Simulation summary

With B3LYP-D4/C-PCM with 12 explicit outer waters, we obtain for aqueous [Bi(H3SiO4)(H2O)7]²⁺ (dodecahedral, singlet, ligand bound by 1 O, protonated at O ×3; ligand, in any protonation state: silicate) a mean bond length from Bi to the ligand's O of 2.246 Å, a mean bond length from Bi to water of 2.608 Å, a number of hydrogen bonds donated to the outer waters of 14 and a number of hydrogen bonds accepted from the outer waters of 7.
Calculations on [Bi(HO2)2(H2O)4]+ in water (roughly octahedral, singlet, ligand bound by 2 O, protonated at O ×2; ligand, in any protonation state: peroxide) with B3LYP-D4/C-PCM with 12 explicit outer waters yield a mean bond length from Bi to the ligand's O of 2.261 Å, a mean bond length from Bi to water of 2.556 Å, a number of hydrogen bonds donated to the outer waters of 7 and a number of hydrogen bonds accepted from the outer waters of 6.